Computed values

HISS gives a Cl-for-O substitution in Ba2SrRuO6 (space group R-3) (substituted fraction x = 1/24) (remark: not the ground state) a net spin magnetic moment per cell of 9 μ_B and a largest atomic spin magnetic moment of 1.935 μ_B. GGA-PBEsol gives a Mo-for-Ta substitution in M-YTaO4 (dopant: Mo, 25%) a net spin magnetic moment per cell of 1 μ_B and a largest atomic spin magnetic moment of 0.507 μ_B. PBE0 gives a neutral As monovacancy (6-fold site) in K7TaAs4 (space group Pmn21) (simulation box of 24 atoms) a net spin magnetic moment per cell of 1 μ_B and a largest atomic spin magnetic moment of 0.546 μ_B. r²SCAN predicts that a P-for-O substitution (site 1 of 3) in Ruddlesden–Popper Sr3Ti2O7 (space group I4/mmm) (substituted fraction x = 1/28) has a net spin magnetic moment per cell of 1 μ_B and a largest atomic spin magnetic moment of 0.448 μ_B. AM05 gives an Ag-for-Ca substitution in CaZnO2 (space group Pnma) (substituted fraction x = 1/8) a net spin magnetic moment per cell of 1 μ_B and a largest atomic spin magnetic moment of 0.313 μ_B. r²SCAN gives Te substituting for Br in Sc2S2BrI (space group Pmm2) (1 in 4) a net spin magnetic moment per cell of 1 μ_B and a largest atomic spin magnetic moment of 0.443 μ_B. TASK gives a N-for-O substitution (site 8 of 8) in ordered Ta1.5Nb0.5O5 (space group Cm) (dopant: N, 10%) a net spin magnetic moment per cell of 1 μ_B and a largest atomic spin magnetic moment of 0.603 μ_B. GGA-PBEsol gives a Sb-for-S substitution (site 1 of 2) in a sheet of ZrS2Br2 (dopant: Sb, 25%) a net spin magnetic moment per cell of 1 μ_B and a largest atomic spin magnetic moment of 0.169 μ_B. GGA-PBEsol gives a Pd-for-Pt substitution in TiCoPtAl (space group R3m) (substituted fraction x = 1/8) a net spin magnetic moment per cell of 0.001 μ_B and a largest atomic spin magnetic moment of 1.240 μ_B. r2SCAN+rVV10 predicts that neutral Ar at an interstitial site in Ba3FeO4 (space group R-3c) (simulation box of 32 atoms) has a net spin magnetic moment per cell of 16 μ_B and a largest atomic spin magnetic moment of 3.225 μ_B. TM predicts that a Si-for-B substitution (site 4 of 5) in In2B5N7 (space group Cm) (substituted fraction x = 1/15) (remark: doubtful) has a net spin magnetic moment per cell of 0.185 μ_B and a largest atomic spin magnetic moment of 0.047 μ_B. BLYP predicts that Al substituting for Ni in Ba3NiO4 (space group R-3c) (1 in 4) has a net spin magnetic moment per cell of 5 μ_B and a largest atomic spin magnetic moment of 1.171 μ_B. GGA-PBEsol predicts that an I-for-Cl substitution in KAgOsCl6 (space group P312) (substituted fraction x = 1/18) has a net spin magnetic moment per cell of 6 μ_B and a largest atomic spin magnetic moment of 1.130 μ_B. N12 predicts that a Zn-for-As substitution in KNa2AsI6 (space group R3) (substituted fraction x = 1/4) has a net spin magnetic moment per cell of 1.005 μ_B and a largest atomic spin magnetic moment of 0.083 μ_B. PBEsol+D3(BJ) gives N substituting for O (2-fold site) in Ag3AsO4 (space group P-1) (1 in 16) (remark: doubtful: the moment doesn't fit the electron count, so bands are partly filled on this k-mesh) a net spin magnetic moment per cell of 0.859 μ_B and a largest atomic spin magnetic moment of 0.180 μ_B. r²SCAN gives Ti substituting for Sc (next to 6 C) in ScAl2CNO (space group R-3m) (1 in 6) (remark: doubtful) a net spin magnetic moment per cell of 0.349 μ_B and a largest atomic spin magnetic moment of 0.143 μ_B. r2SCAN+D3(BJ)-ATM predicts that a Sb-for-Mg substitution in wurtzite-derived Mg2PN3 (dopant: Sb, 6.25%) has a net spin magnetic moment per cell of 1 μ_B and a largest atomic spin magnetic moment of 0.173 μ_B. DFT-LDA gives neutral S on the As site in NpAsS (space group P4/nmm) (simulation box of 24 atoms) (remark: doubtful) a net spin magnetic moment per cell of 28.25 μ_B. HISS predicts that a neutral O vacancy (next to 1 Bi, 1 In and 1 Ru) in RuIn2BiO8 (space group Cmmm) (24-atom cell) (remark: doubtful: the cells may be in different spin or electronic states, so their differences needn't come from the stated change) has a net spin magnetic moment per cell of 4.667 μ_B and a largest atomic spin magnetic moment of 1.852 μ_B. GGA-PBEsol gives a Ga-for-vanadium substitution in UV2O6 (space group P-31m) (substituted fraction x = 1/6) a net spin magnetic moment per cell of 10 μ_B and a largest atomic spin magnetic moment of 1.042 μ_B. BEEF-vdW gives a Pb-for-Bi substitution in MnBiNbO5 (space group P1) (substituted fraction x = 1/4) a net spin magnetic moment per cell of 1 μ_B and a largest atomic spin magnetic moment of 4.463 μ_B. r2SCAN+rVV10 gives a Mn-for-Mg substitution in rocksaline MgMoN2 (dopant: Mn, 5.56%) a net spin magnetic moment per cell of 5 μ_B and a largest atomic spin magnetic moment of 4.097 μ_B. r²SCAN gives a Nb-for-Ga substitution in chalcopyrite AgGaSe2 (space group I-42d) (substituted fraction x = 1/8) a net spin magnetic moment per cell of 1.998 μ_B and a largest atomic spin magnetic moment of 1.300 μ_B. GGA-PBEsol predicts that a Bi-for-Cr substitution (site 2 of 2) in RbCrCl3 (space group C2/c) (substituted fraction x = 1/8) (remark: not the ground state; doubtful: two programs disagree under PBEsol) has a net spin magnetic moment per cell of 29 μ_B. GGA-PBEsol predicts that a Cu-for-Mg substitution in lithium niobate-type MgTiO3 (substituted fraction x = 1/8) has a net spin magnetic moment per cell of 1 μ_B and a largest atomic spin magnetic moment of 0.595 μ_B. SCAN predicts that a Zr-for-Bi substitution (site 1 of 3) in Sc2Bi3SbTe9 (space group Cm) (dopant: Zr, 16.7%) has a net spin magnetic moment per cell of 1 μ_B and a largest atomic spin magnetic moment of 0.561 μ_B. SCAN+rVV10 gives a Pb-for-In substitution in chalcopyrite AgInTe2 (substituted fraction x = 1/8) (remark: doubtful: the moment doesn't fit the electron count, so bands are partly filled on this k-mesh) a net spin magnetic moment per cell of 0.502 μ_B and a largest atomic spin magnetic moment of 0.065 μ_B. HSE12 predicts that Sb substituting for Pb in MgPbSn2Te4 (space group P2/m) (1 in 4) (remark: doubtful) has a net spin magnetic moment per cell of 1 μ_B. r²SCAN predicts that a Pd-for-Ag substitution in AuAgF6 (space group P312) (substituted fraction x = 1/6) has a net spin magnetic moment per cell of 3 μ_B and a largest atomic spin magnetic moment of 0.443 μ_B. r2SCAN+D4 gives Si substituting for As in Cs3Na3As2 (space group R-3m) (1 in 8) a net spin magnetic moment per cell of 1 μ_B and a largest atomic spin magnetic moment of 0.453 μ_B. GGA-PBEsol predicts that a neutral O vacancy (next to 2 Ni and 2 Ti) in NiTi2O5 (space group Cmcm) (48-atom cell) has a net spin magnetic moment per cell of 10 μ_B and a largest atomic spin magnetic moment of 1.476 μ_B. HISS gives the neutral Cu self-interstitial in Cu4MnSe4 (space group I-42m) (simulation box of 36 atoms) a net spin magnetic moment per cell of 13.14 μ_B and a largest atomic spin magnetic moment of 4.263 μ_B.